Simulation summary

the reaction Rh(Me-amd)(CO)2* → Rh(CH3NC(CH3)NCH2)(CO)2* + H* on Rh(111) precovered with 23.5 B per nm², 1.57 nm² cell, Me-amd: N,N'-dimethylacetamidinate by r2SCAN+rVV10//rev-vdW-DF2 (remark: the same calculation in rev-vdW-DF2 missed its lab check on clean surfaces' barriers; the surface itself rearranges; an adsorbed state may be short-lived; the layer has a lower arrangement that the search missed; the search may have missed a lower arrangement of the layer; the slab's lower magnetic state isn't used) -> Ea from the adsorbed reactant 0.42 eV